Simulation summary

We ran DFT (PBEsol) on CuAu-ordered GaAlN2 and found that its formation enthalpy is -1.06 eV per atom.
We ran LAK on PtRuGeSi [#26] (remark: doubtful: it includes the strain energy of another functional's geometry) and found that its formation enthalpy is -0.50 eV per atom.
We ran DFT (PBE) on HfNbCN [#156] and found that its formation enthalpy is -0.73 eV per atom.
We ran MS2 on TiNiAl2 [#31] (remark: doubtful: it includes the strain energy of another functional's geometry) and found that its formation enthalpy is -0.41 eV per atom.
We ran AM05 on FeNi [R-3m] and found that its formation enthalpy is 0.01 eV per atom.
When Ti5CN4 [#87] is calculated with DFT (PBE), the formation enthalpy is -1.59 eV per atom.
When In2PBr [Ima2] is calculated with PET-MAD-S 1.6 (machine-learned potential), the formation enthalpy is -0.32 eV per atom.
We ran DFT (r2SCAN) on Zr2CoCu [Pm] (remark: doubtful: it includes the strain energy of another functional's geometry) and found that its formation enthalpy is -0.19 eV per atom.
When HfTi3Si4 [#47] is calculated with LAK (remark: doubtful: it includes the strain energy of another functional's geometry), the formation enthalpy is -0.39 eV per atom.
When K3Mn2FeO6 [P-1] is calculated with PBE+U, the formation enthalpy is -1.88 eV per atom.
When LaPd2Si [#166] is calculated with PW91, the formation enthalpy is -0.82 eV per atom.
When ScBAs2 [Cm] is calculated with DFT (LDA) (remark: doubtful: it includes the strain energy of another functional's geometry), the formation enthalpy is -0.44 eV per atom.
We ran DFT (PBEsol) on Ru2CoAg [#47] (remark: doubtful: it includes the strain energy of another functional's geometry) and found that its formation enthalpy is 0.49 eV per atom.
We ran LAK on WGeSi [#12] (remark: doubtful: it includes the strain energy of another functional's geometry) and found that its formation enthalpy is 0.02 eV per atom.
We ran SevenNet-l3i5 (machine-learned potential) on LiAlFe4Se8 [#216] and found that its formation enthalpy is -0.40 eV per atom.
When MgZn3S4 [#156] is calculated with WC (remark: doubtful: it includes the strain energy of another functional's geometry), the formation enthalpy is -1.04 eV per atom.
When Ti3InN4 [#221] is calculated with DFT (PBE), the formation enthalpy is -0.97 eV per atom.
We ran r2SCAN+rVV10 on Pb10S9Se [C2/m] (remark: doubtful: it includes the strain energy of another functional's geometry) and found that its formation enthalpy is -0.74 eV per atom.
We ran DFT (PBE) on Ca2ScNbO6 [#25] (remark: doubtful: it includes the strain energy of another functional's geometry) and found that its formation enthalpy is -2.99 eV per atom.
When Ir3RhAl4 [#229] is calculated with DFT (r2SCAN), the formation enthalpy is -1.09 eV per atom.
We ran DFT (PBEsol) on TiMoSi2 [Pmm2] and found that its formation enthalpy is -0.47 eV per atom.
We ran DFT (PBEsol) on YSc3InN5 [#160] and found that its formation enthalpy is -1.57 eV per atom.
When Li4AgBr5 [#166] is calculated with DFT (PBE), the formation enthalpy is -1.36 eV per atom.
When FeCo2Ni [#187] is calculated with PET-OMat-S (machine-learned potential), the formation enthalpy is 0.03 eV per atom.
We ran DFT (PBEsol) on RuCoRh [P3m1] and found that its formation enthalpy is 0.12 eV per atom.
We ran DFT (PBE) on KLaNb2O6 [#123] and found that its formation enthalpy is -2.74 eV per atom.
We ran DFT (PBE) on Ho6Co2Ga [#71] and found that its formation enthalpy is -0.30 eV per atom.
We ran RPBE on AlB2-type chromium diboride (remark: doubtful: it includes the strain energy of another functional's geometry) and found that its formation enthalpy is -0.30 eV per atom. When CrB2 (P6/mmm) is measured, the formation enthalpy is -130 kJ/mol (298 K).
When Pb2CoZnS4 [#123] is calculated with DFT (LDA) (remark: doubtful: it includes the strain energy of another functional's geometry), the formation enthalpy is -0.29 eV per atom.
We ran DFT (PBEsol) on HfZr2O6 [#164] and found that its formation enthalpy is -3.48 eV per atom.
We ran DFT (PBEsol) on cubic double perovskite ScBa2TaO6 (P4/mmm site ordering, fraction of unlike pairs = 100%) and found that its formation enthalpy is -3.33 eV per atom.
We ran SevenNet-0 (machine-learned potential) on Mg2SeSO8 [#38] and found that its formation enthalpy is -1.71 eV per atom.